α-yttrium trialuminide, tin dopant on an aluminum site, site fraction 1/18 by revPBE → density of states within about 0.4 eV of the Fermi level 0.290 states/eV per atom
InGa2Bi3 in P3m1, Sn substituting for Ga (site 1 of 2), 12.5% Sn by PBEsol → density of states within about 0.4 eV of the Fermi level 0.161 states/eV per atom
delta-hafnium nitride, neutral vacancy on the hafnium sublattice, 32-atom supercell by PBE → density of states within about 0.4 eV of the Fermi level 0.294 states/eV per atom
Al₇Ni in C2/m, neutral interstitial nitrogen, 32-atom supercell by PBEsol → density of states within about 0.4 eV of the Fermi level 0.361 states/eV per atom
Ru4AsP in P4mm, Zn substituting for As, 1 in 4 by r²SCAN → density of states within about 0.4 eV of the Fermi level 0.916 states/eV per atom
AgS₃Ta in Cmcm, phosphorus dopant on a sulfur site (4-fold site), 16.7% P substitution by optB88-vdW (remark: doubtful) → density of states within about 0.4 eV of the Fermi level 0.252 states/eV per atom
ordered Sn₀.₂₅Si₀.₂₅Ge₀.₅ in R3m by PBEsol → density of states within about 0.4 eV of the Fermi level 0.090 states/eV per atom
CSi₃ in P3m1, phosphorus dopant on a carbon site, site fraction 1/9 by GFN1-xTB (tight binding) → density of states within about 0.4 eV of the Fermi level 0.207 states/eV per atom
ReS₂TaTe₂ in Imm2 by PBEsol → density of states within about 0.4 eV of the Fermi level 0.484 states/eV per atom
Cd5In3 in P3m1, Mg substituting for Cd (site 4 of 5), 20% Mg by PBEsol → density of states within about 0.4 eV of the Fermi level 0.397 states/eV per atom
Al₂Hf in Fd3̄m, gold dopant on an aluminum site, 3.12% Au substitution by PBE → density of states within about 0.4 eV of the Fermi level 0.376 states/eV per atom
HfTi₂W₈Zr in P3m1, neutral zirconium-on-titanium antisite defect (next to 1 Hf, 3 Ti and 12 W), 36-atom supercell by PBE → density of states within about 0.4 eV of the Fermi level 0.579 states/eV per atom
C54-titanium disilicide by WC → density of states within about 0.4 eV of the Fermi level 0.357 states/eV per atom
Li2Mg3As2Se in P4/mmm, I substituting for Se, 1 in 4 by PBE+D3(BJ) → density of states within about 0.4 eV of the Fermi level 0.164 states/eV per atom
HfTi3Si8 in C222, Zr substituting for Ti (site 2 of 2), 1 in 6 by PBE → density of states within about 0.4 eV of the Fermi level 0.330 states/eV per atom
fcc cobalt, tin at a substitutional site, site fraction 1/27 by PBEsol → density of states within about 0.4 eV of the Fermi level 1.118 states/eV per atom, spin polarisation near the Fermi level -58.76 %, largest spin moment on one atom 1.622 μB
MoS₄Te₄W₃ in Pm, neutral vacancy on the sulfur sublattice (site 4 of 4), 24-atom supercell by LDA → density of states within about 0.4 eV of the Fermi level 0.367 states/eV per atom
vanadium diselenide (VSe₂), niobium dopant on a vanadium site in a sheet, in-plane strain εxx = εyy = +1.5%, 25% Nb by RPBE (remark: not the ground state) → density of states within about 0.4 eV of the Fermi level 0.550 states/eV per atom, spin polarisation near the Fermi level 7.55 %
GaIn₂Sb₃ in P3m1 by PBEsol → density of states within about 0.4 eV of the Fermi level 0.073 states/eV per atom
face-centered cubic nickel by rSCAN → density of states within about 0.4 eV of the Fermi level 1.216 states/eV per atom, spin polarisation near the Fermi level -77.09 %, largest spin moment on one atom 0.710 μB [observed: ordered moment = 0.6 μB (fcc, for Ni, 0 K, neutron diffraction)]
CoHf₃NiSi₃ in Cmc2₁ by optB88-vdW → density of states within about 0.4 eV of the Fermi level 0.613 states/eV per atom
ThCr2Si2-type As₂BaRu₂, silicon dopant on an arsenic site, 6.25% Si substitution by r²SCAN → density of states within about 0.4 eV of the Fermi level 0.357 states/eV per atom
ordered EuSe₀.₇₅S₀.₂₅ in Pm3̄m by PBE (remark: doubtful) → density of states within about 0.4 eV of the Fermi level 0.229 states/eV per atom, spin polarisation near the Fermi level 82.16 %
NbS₄W in C2/m by r²SCAN+rVV10 (remark: doubtful) → density of states within about 0.4 eV of the Fermi level 0.389 states/eV per atom
Al₂C₄Ti₃W₃ in P3̄m1, iron dopant on an aluminum site, 25% Fe substitution by r²SCAN → density of states within about 0.4 eV of the Fermi level 0.359 states/eV per atom, spin polarisation near the Fermi level -0.78 %, net spin moment of the cell 2.093 μB, largest spin moment on one atom 2.697 μB
HfN₄TiZr₂ in Pmm2 by r²SCAN → density of states within about 0.4 eV of the Fermi level 0.283 states/eV per atom
ordered Si₀.₅Ge₀.₂₅Sn₀.₂₅ in R3m by r²SCAN → density of states within about 0.4 eV of the Fermi level 0.064 states/eV per atom
MoP₃TaW in Amm2, carbon dopant on a phosphorus site (next to 4 Mo and 2 W), 16.7% C substitution by WC → density of states within about 0.4 eV of the Fermi level 0.383 states/eV per atom
AlAsGaN in P3m1, neutral vacancy on the nitrogen sublattice (next to 1 Al), 36-atom supercell by PBE → density of states within about 0.4 eV of the Fermi level 0.179 states/eV per atom
PbSiGe2 in Cm by optB86b-vdW → density of states within about 0.4 eV of the Fermi level 0.142 states/eV per atom
GeCSi6 in R3 by PBE → density of states within about 0.4 eV of the Fermi level 0.147 states/eV per atom
Ta5AuS in F-43m, neutral Au vacancy, 28-atom cell by PBE → density of states within about 0.4 eV of the Fermi level 0.619 states/eV per atom